We ran r2SCAN on cubic IrNiLu₂ (Fm-3m) and found that its volume is 18.1 A^3/atom.
When tetragonal Tl₂Pd₆B (I4/mmm) (spin-restricted) is calculated with r2SCAN, the volume is 15.8 A^3/atom.
We ran r2SCAN on monoclinic Zn₂MgN₂ (C2/c) and found that its volume is 11.4 A^3/atom.
We ran r2SCAN on triclinic TaPbF₇ (P-1) and found that its volume is 14.2 A^3/atom.